Calculated properties

## cleavage of AlBr2* into AlBr* + Br* on a D0₂₃ ZrAl3(110) slab terminated by Al
rev-vdW-DF2 results
Al-Br bond length in the transition state (breaking bond): 3.03 Å
TS imaginary mode frequency with a frozen slab (absolute value): 58 cm-1
Bader charge on the adsorbate in the transition state (net): -0.88 e
change in forward activation energy on including zero-point energy: -0.01 eV